First-principles data

Formula & Case & Method & Remark & Shortest Zr–O bond [Å] & Maximum bond distance r$_{max}$(Zr–O) [Å] & Zr–O(ads) bond length [Å] \\
\hline
bare monoclinic ZrO2(-111) & surface Zr atom (bonded to 6 O, and to O of the adsorbate; 1.2 Å below the adsorbate-free surface's top heavy atom) beside reacted H2O (split into OH (on Zr) and H (on O)), coverage 0.75 per nm² & r2SCAN+rVV10 & other products may be lower & 2.11 & 2.34 & 2.05 \\